monoclinic ordered Na0.5Li0.5HS (#6) by SCAN => theoretical band gap 3.81 eV
C2H8ClNOGe (P-1) by evGW0@PBEsol => theoretical band gap 6.90 eV
monoclinic AsSe (#14), under an applied pressure of 4 GPa by ωB97X => theoretical band gap 5.63 eV; vs experiment: AsSe (amorphous) at ambient pressure: optical gap 1.55 eV (298 K, glass; edge at 15% transmission, 0.178 cm thick (absorption about 8 cm-1), optical transmission)
cubic Ru3Ta (#221), constrained to the VRu3 lattice by HISS => theoretical band gap 0.00 eV
trigonal Sn2In2Au5 (#164), under an applied pressure of 1 GPa by WC => theoretical band gap 0.00 eV
Ag4Mg5Tl (P4/mmm), +1.5% biaxial strain in the (001) plane by PBEsol => theoretical band gap 0.00 eV
orthorhombic Ti2Ba3O7 (#44), biaxially strained by -3% in the (010) plane by HSE06 => theoretical band gap 3.47 eV
tetragonal Al3LaMg4 (#123), biaxially strained by -2% in the (100) plane by HSE06 => theoretical band gap 0.00 eV
orthorhombic AlAgMg2S4 (#42) by SCAN0 => theoretical band gap 4.57 eV
tetragonal Pd8Hf (#139) by PBEsol+DMFT => theoretical band gap 0.00 eV
rhombohedral RhBO3 (#167) by HSE06 => theoretical band gap 3.21 eV
Re3Ge (Pm-3n) by LDA (VWN) => theoretical band gap 0.00 eV
trigonal Fe6O (#162) by r²SCAN+SOC => theoretical band gap 0.00 eV
Y2As (P4/nmm) by HSE06 => theoretical band gap 0.00 eV
tetragonal Li2AuS2 (#139) by r²SCAN+D3(BJ) => theoretical band gap 0.00 eV
triclinic C14H10In2Cl4O4 (#2) by DD-RSH-CAM+SOC => theoretical band gap 5.77 eV
orthorhombic CO2 (#60) by HSE06+D3 => theoretical band gap 8.35 eV
hexagonal Co2BaSi (#194), biaxially strained by -3.6% in the (0001) plane by PBEsol+DMFT => theoretical band gap 0.00 eV
monoclinic PtTi4S10 (#12), constrained to the Sn4PtS10 lattice by GW (G0W0@r²SCAN) => theoretical band gap 1.31 eV
GaV2C MAX phase, biaxially strained by -2.4% in the (10-10) plane by HSEsol => theoretical band gap 0.00 eV
orthorhombic PF3 (#40), biaxially strained by +1.5% in the (100) plane by QSGW => theoretical band gap 11.33 eV
tetragonal InAcOTe2 (#129) by HSE06 => theoretical band gap 1.04 eV
tetragonal NiFr2H4 (#139), under an applied pressure of 3 GPa by HSE06 => theoretical band gap 2.58 eV
rutile-type PdF2, initial symmetry Pnnm by HSE06 => theoretical band gap 0.00 eV